DFT results

crystal & space group & functional & result \\
\hline
Cu3SiSeS3 & Cm & r²SCAN & bulk modulus 86 GPa \\
ZrTi$_{2}$Pd$_{4}$P$_{4}$ & #6 & r²SCAN & formation energy -1.0 eV/atom \\